{"compound": "SrCuBiSe3 (0 1 0)", "space_group": "No. 11", "system": "film thickness 8.2 Å", "method": "HISS+SOC", "calculated direct band gap [eV]": 1.726}
{"compound": "Rb4HCl2Br", "space_group": "No. 10", "system": "neutral missing Rb atom (VRb) (next to 2 Br, 3 Cl and 1 H), 32-site supercell", "method": "r2SCAN+D3(BJ)-ATM", "net magnetic moment of the simulation cell (spin only) [μ_B]": 1, "largest local magnetic moment (spin contribution) [μ_B]": 0.374}
{"compound": "Ta2NbAsP2 (0 1 0)", "space_group": "No. 38", "system": "film thickness 10.0 Å", "method": "PBEsol", "work function φ [eV]": 4.21}
{"compound": "ZrNi6Al", "space_group": "No. 123", "system": "neutral missing Zr atom (VZr), 32-atom cell, chemical potentials of the pure elements", "method": "MACE-MPA-0 (machine-learned potential)", "ΔEf [eV]": 4.06}